Computed values

Crystal; System; Functional; Remark; ¹¹⁵In quadrupole coupling C_Q (eQV_zz/h) [MHz]
amorphous phase of InGaZnO₄ (270 K/ps quench); "In atom (bonded to 6 O; 3.70 Å from the defect) at an O vacancy holding two H (charge +2; as one H on metal and a hydroxyl; the missing O was bonded to 2 In, 1 Ga and 1 Zn; nearest metals Ga at 1.7 Å, Zn at 2.2 Å, In at 2.3 Å, In at 2.3 Å and In at 3.7 Å)"; LAK on r2SCAN geometries; "such values missed their lab check, which had only other elements; a learned potential made the glass"; 189